gaseous NbCl4(OSiMe3)⁻, doublet, anion of: tetrachloro(trimethylsiloxo)niobium; ωB97X-D3(BJ); ZPE 3.289 eV
melt-quenched amorphous InGaZnO<sub>4</sub> (quench rate 3 K/ps), O atom (of a hydroxyl; neighbours Zn at 2.05 Å (which has 5 O), Zn at 2.08 Å (5 O), In at 2.34 Å (5 O); H at 0.973 Å; 0.97 Å from the defect) at interstitial H (charge +1; as a hydroxyl; nearest metals Zn at 2.5 Å, Zn at 2.6 Å, In at 2.7 Å, Zn at 2.9 Å and Zn at 3.0 Å), convolved with a 1 eV broadening function, energies calibrated on the observed peak of ZnO; LAK with a full core hole on r²SCAN geometries (remark: such values missed their lab check; a learned potential made the glass); O K-edge absorption onset at a cross section of 0.25 Mb 533.26 eV; center of gravity of the O K-edge absorption from 528 to 548 eV 539.11 eV; 1st peak energy in O K-XANES (of 2 peaks) 536.5 eV; O K-edge NEXAFS peak energy (2nd peak out of 2) 544.6 eV
SiHCl<sub>2</sub>–Cl bond-breaking step SiHCl<sub>3</sub>* → SiHCl<sub>2</sub>* + Cl* on Si-terminated CoSi<sub>2</sub>(111) with 6.3 CH<sub>2</sub>CHCH<sub>2</sub> nm⁻² preadsorbed, surface cell area 1.12 nm²; harmonic transition-state theory on RPBE//rev-vdW-DF2 (remark: the surface itself rearranges; the layer rearranges into a higher form than its reference, and a lower one may exist; an adsorbed state may be short-lived; the search may have missed a lower arrangement of the layer; the barrier may be too low, as DFT didn't follow the whole path); log10 k<sub>b</sub> (s⁻¹ per site, unit coverages) at 300 °C -14.2
m-HfO<sub>2</sub>, Zr<sub>Hf</sub>–N<sub>i</sub> pair, charge 0, spin 1/2, about C1 symmetry, nucleus: O with 1 N at 1.38 Å, 2 Hf at 2.16 to 2.22 Å and 1 Zr at 2.32 Å, 1.38 Å from the atom with the most spin; DFT-HSE06 (remark: this charge is never the stable one); p contribution to the site's PAW-sphere spin magnetisation 0.160 electrons